Q: What does r²SCAN give for B1 C1 Re2 (space group #164)?
A: The volume is 10.2 Å^3/atom.